{"formula": "Cu6MgAl", "sg": "Fm-3m", "case": "lattice fixed to that of Pt6MgAl", "xc": "PBEsol", "min. optical phonon freq. at Γ (imag. as negative) [cm-1]": 59.41}